First-principles data

Task: estimate the PBEsol result for the FeSc₃C₄ (010) surface (space group Immm) (film thickness 10.8 Å).
Answer: density of states within about 0.2 eV of the Fermi level 0.538 states/eV per atom, spin polarisation near the Fermi level -11.73 % and largest spin moment on one atom 0.398 μB

Q: What does HISS give for the RhIrMnHf (110) surface (space group F4̄3m) (film thickness 6.6 Å)?
A: The density of states within about 0.2 eV of the Fermi level is 0.336 states/eV per atom and the largest spin moment on one atom is 4.498 μB.

Task: estimate the HSEsol result for Al₅Ni₄Co (space group C2/m).
Answer: density of states within about 0.2 eV of the Fermi level 0.318 states/eV per atom

Q: What does PBEsol give for the CuAuTiHf (110) surface (space group P4mm) (film thickness 6.9 Å)?
A: The density of states within about 0.2 eV of the Fermi level is 0.853 states/eV per atom.